AlCo2Zr2(010) in #71, 15.6 Å thick film by PBEsol -> WF 4.30 eV